Within r2SCAN, ZrTa5Ru8Ga2 [No. 10] is found to have a near-Fermi-level density of states (DOS, window half-width ≈ 0.4 eV) of 0.675 states/eV per atom and a ΔE_mix vs. R-3m Zr3Ru4Ga and R-3m Ta3Ru4Ga of -5.817 meV per atom. Within r²SCAN+D3(BJ), an As dopant on an In site in tetragonal AgInSe2 (1 in every 8 substituted) (remark: doubtful: it includes the strain energy of another functional's geometry) is found to have a substitution energy E_sub of 2.44 eV. Within TM, the ZnTiO3 (010) surface [No. 2] (9.7 Å thin film) is found to have an E_vac − E_VBM of 7.15 eV. A neutral Sb vacancy in Na3Mn2SbO6 [No. 12] (supercell size: 48 atoms) was studied in r²SCAN+rVV10, where its calculated largest energy gap near the Fermi level equals 0.663 eV and its calculated energy gap between occupied and unoccupied states equals 0.663 eV. A S dopant on an I site (site 2 of 2) in InSnI3 [No. 63] (1 in every 18 substituted) was studied in HSE06, where its cell length a equals 4.579 Å, its lattice parameter b equals 15.22 Å, its unit cell dimension c equals 11.85 Å, its mean distance between the dopant and its 4 nearest neighbours equals 2.954 Å and its relative variation of the volume per atom equals 0.027 %. A neutral Al vacancy (site 5 of 6) in ordered Ga0.25Al0.75As [No. 156] (64-atom cell, chemical potentials of the pure elements) was studied in HSE06 (remark: doubtful: it includes the strain energy of another functional's geometry), where its E_f equals 4.69 eV. Within optPBE-vdW, P substituting for O (site 1 of 3) in a sheet of AsO2 (1 in 16) is found to have a total magnetization of the cell of 1 μB and a largest on-site spin moment of 0.367 μB. the PuRu2Si2 (100) surface [No. 139] (4.1 Å thin film) was studied in HSE06, where its near-Fermi-level density of states (DOS, window half-width ≈ 0.2 eV) equals 0.446 states/eV per atom and its spin polarisation in the vicinity of the Fermi level equals 10.34 %. Within vdW-DF3-opt2, La4In2O [No. 139] is found to have a near-Fermi-level density of states (DOS, window half-width ≈ 0.4 eV) of 0.958 states/eV per atom. Sn3SiSe8 [C222] was studied in PBEsol, where its formation enthalpy equals -0.10 eV atom⁻¹. Neutral Ge on the Al site in BaAgAlGe2 [No. 119] (supercell size: 25 atoms) was studied in MGGAC, where its near-Fermi-level density of states (DOS, window half-width ≈ 0.4 eV) equals 0.266 states/eV per atom. Within PBEsol, the neutral vacancy in β-Hg [No. 139] (32-atom cell, chemical potentials of the pure elements) is found to have an E_f of 0.27 eV. Within optB88-vdW, neutral Te on the Pd site in kotulskite (PdTe) (supercell size: 32 atoms) is found to have a near-Fermi-level density of states (DOS, window half-width ≈ 0.4 eV) of 0.525 states/eV per atom. Within MS-B86bl, Y3NiGa3Si2 [No. 189] is found to have a calculated VBM–CBM gap of 0.00 eV. Within PBEsol, a Sc dopant on a Ni site in NiO [No. 166] (1 in every 14 substituted) is found to have a substitution energy E_sub of -5.81 eV. the Ru2Co2NiSi10 (110) surface [No. 12] (9.1 Å thin film) was studied in WC (remark: doubtful: it includes the strain energy of another functional's geometry), where its γ_surf equals 1.94 J m-2. A neutral Bi vacancy in NaSc2BiO6 [No. 146] (40-atom cell, chemical potentials of the pure elements) was studied in HSE06 (remark: doubtful: it includes the strain energy of another functional's geometry), where its E_f equals 9.68 eV. Within vdW-DF3-opt1, a Cl dopant on a C site in Ti2GaC MAX phase [No. 194] (1 in every 8 substituted) is found to have a near-Fermi-level density of states (DOS, window half-width ≈ 0.4 eV) of 0.444 states/eV per atom. Within r2SCAN, a Sn dopant on a Mo site in gamma-MoC [No. 187] (1 in every 18 substituted) is found to have a cell length a of 2.930 Å, a unit cell dimension c of 2.824 Å, a mean distance between the dopant and its 6 nearest neighbours of 2.338 Å and a relative variation of the volume per atom of 1.497 %. Within r2SCAN, a neutral O interstitial in Zr3TiNb2N6 [P1] (24-atom cell) is found to have a maximum host-atom displacement Δr_max of 0.327 Å. MnCoGa2 [P4/mmm] was studied in BEEF-vdW, where its near-Fermi-level density of states (DOS, window half-width ≈ 0.4 eV) equals 0.560 states/eV per atom, its spin polarisation in the vicinity of the Fermi level equals -20.83 % and its largest on-site spin moment equals 2.739 μB. the Hf2Ga2Al (100) surface [No. 43] (9.3 Å thin film) was studied in HSE06, where its calculated VBM–CBM gap equals 0.00 eV. A neutral Al vacancy in Sr3AlO4H [No. 140] (36-atom cell, chemical potentials of the pure elements) was studied in HSE06 (remark: doubtful: it includes the strain energy of another functional's geometry), where its E_f equals 12.09 eV. A neutral W vacancy (site 3 of 4) in ordered WS0.5Se1.5 [No. 25] (supercell size: 24 atoms) was studied in HSE06+D3(BJ) (remark: doubtful: the moment doesn't fit the electron count, so bands are partly filled on this k-mesh), where its calculated energy gap between occupied and unoccupied states equals 0.000 eV, its total magnetization of the cell equals 1 μB and its largest on-site spin moment equals 0.227 μB.